First-principles data

r2SCAN gives Sc2MgZr2 (space group P-3m1) a 3d orbital population per Sc atom (occupied states) of 1.9, a centroid of the occupied Sc 3d PDOS (E_F = 0) of -0.85 eV, a 4d orbital population per Zr atom (occupied states) of 3.1 and a centroid of the occupied Zr 4d PDOS (E_F = 0) of -1.27 eV.
r2SCAN predicts that Rh₂BaSi₂ (space group Fddd) has a free-carrier plasma frequency of 3.60 eV, a root mean square (RMS) electron velocity on the Fermi surface of 4.31 ×10⁵ m/s, a figure of merit ρ_0λ of 17.9 ×10⁻¹⁶ Ω m², a ħω_p,min of 2.34 eV, a maximum plasma frequency of 4.15 eV and a resistivity–mean free path product along the best axis of 14.0 ×10⁻¹⁶ Ω m².
r2SCAN predicts that europium monosilicide (EuSi) (space group Cmcm) has an abs. cross section per particle volume (small sphere in water, 400–700 nm) of 12 μm²/μm³ and an abs. cross section per particle volume (small sphere in water, 700–1350 nm) of 7.5 μm²/μm³.
r2SCAN gives Ga₃Sc₁₀Ge₃ (space group P6̄2m) a 3d orbital population per Sc atom (occupied states) of 1.8, a centroid of the occupied Sc 3d PDOS (E_F = 0) of -1.38 eV, a 4s orbital population per Ga atom (occupied states) of 1.3, a centroid of the occupied Ga 4s PDOS (E_F = 0) of -6.15 eV, a 4p orbital population per Ga atom (occupied states) of 2.8 and a centroid of the occupied Ga 4p PDOS (E_F = 0) of -1.57 eV.
HSE06 predicts that Sr2TmTaO6 (space group P21/c) (remark: 4f levels left out) has a computed direct band gap of 5.56 eV, a computed band gap in the presence of spin-orbit coupling of 5.41 eV and a computed minimum direct band gap with spin-orbit coupling of 5.45 eV.
r2SCAN+rVV10 gives Rh₂Se (space group Cmcm) a shear modulus of elasticity of 39.6 GPa, a modulus of elasticity in tension of 99.3 GPa, a Poisson ratio of 0.25, a density ρ of 8.74 g/cc, a bulk modulus of 47.1 GPa and a universal anisotropic index of 4.4.
r2SCAN gives Ti4SnN2Se (space group P-6m2) an average volume of titanium atoms by Bader partitioning of 9.6 Å^3, an average volume of tin atoms by Bader partitioning of 26.5 Å^3, an average volume of nitrogen atoms by Bader partitioning of 12.2 Å^3 and an average volume of selenium atoms by Bader partitioning of 21.2 Å^3.
r2SCAN gives Zr2Pd3Au2 (space group C2/m) an elastic stiffness C44 of 84.2 GPa, an elastic stiffness C55 of 63.8 GPa, an elastic stiffness C66 of 86.6 GPa, an elastic stiffness C15 of -13.0 GPa, an elastic stiffness C25 of 5.2 GPa and an elastic stiffness C35 of -3.8 GPa.
r2SCAN predicts that Ga₃Co₂Y (space group P6/mmm) has a N(E_F) of 0.45 per eV per atom.
r2SCAN shifted to the HSE06 gap gives MgSr₃H₈ (space group P6₃mc) a photon energy at which the direct absorption coefficient reaches 1 μm⁻¹ of 4.43 eV, a computed excess of the optical onset over the energy gap of 0.43 eV, a photon energy at which the direct absorption coefficient reaches 10 μm⁻¹ of 4.61 eV, an optical absorption coefficient for vertical transitions at a wavelength of 589 nm of 0.00 per μm and a photovoltaic efficiency limit of a 0.5 μm film from direct optical transitions of 0.0 %.
r2SCAN predicts that LiIO₂F₂ (space group Cmcm) has an I–O nearest-neighbor distance of 1.79 Å, a Li–O nearest-neighbor distance of 1.97 Å and an I–F nearest-neighbor distance of 2.03 Å.
r2SCAN predicts that In₆YCa (space group P4/mmm) has an ε_2 at 0.5 eV excluding the intraband (Drude) term of 44, an ε_2 at 0.75 eV excluding the intraband (Drude) term of 61, an ε_2 at 1 eV excluding the intraband (Drude) term of 51, an ε_2 at 1.25 eV excluding the intraband (Drude) term of 48, an ε_2 at 1.5 eV excluding the intraband (Drude) term of 43 and an ε_2 at 2 eV excluding the intraband (Drude) term of 21.